First-principles data

Crystal	Space group	System	Functional	Remark	Calculated electronic band gap [eV]	experiment
CdHgS2	P-4m2, #115	(100) facet, 10.4 Å thick film	HSE06	-	1.80	-
MgTaIrZn	F-43m, #216	-	HISS	-	0.38	-
TiV2C2	-	(11-20) film, about 7 Å thick (on the ordered crystal's own axes), with Zr for the outermost Ti	HSE06	-	0.00	-
Mg8CuAuO10	P4/m, #83	-	PBEsol+DMFT	-	0.00	-
C14 YRu2	-	(10-10) facet, 9.0 Å thick film	PBEsol	-	0.00	bulk YRu2 (C14, P63/mmc): band gap = 0 eV (a metal, no gap)
NiPtBi2	P-3m1, #164	(11-20) facet, 4.3 Å thick film	PBEsol	-	0.00	-
YAgSSe	R-3m, #166	(0001) facet, 10.9 Å thick film	HISS	-	2.91	-
La3Ag2Al4	-	(001) surface slab, ca. 8 Å thick, in the ordered crystal's own setting	HSE06	-	0.00	-
MgV2Ir3	P4/mmm, #123	(101) facet, 8.2 Å thick film	r²SCAN+SOC	-	0.00	-
Nb3Al2C	P4132, #213	(001) facet, 7.1 Å thick film	HSE06	-	0.00	-
Zr3O2	-	(10-11) surface slab, roughly 12 Å in thickness, outermost Zr sites occupied by Hf	OFR2	-	0.00	-
LuAu3	-	(100) surface slab, roughly 7 Å in thickness, outermost Au sites occupied by Cu	HSE06	-	0.00	-
CdHgTeS	Cc, #9	-	HSE06	-	0.83	-
Y5Bi4S	I4/m, #87	(110) facet, 20.4 Å thick film	LDA	-	0.00	-
LaNiSb	P63/mmc, #194	(11-20) facet, 6.5 Å thick film	HSE06	doubtful: the run may have ended in a false, metastable or unconverged electronic or spin state	0.27	-
Ca2YAu2AgIn3	Amm2	-	LDA	-	0.00	-